initial TS of Al–P bond oxidation in Al(OH)2(H2O)–PH2 (AlP cluster model) by H2O2 in aqueous solution, 3 further explicit waters, etchant at 1 mol/L, multistep oxidation; at this point: H transfer / B3LYP-D4/C-PCM / Al-P bond distance (bond to the leaving group) 2.401 Å / modulus of the imaginary frequency ωi 1096 cm⁻¹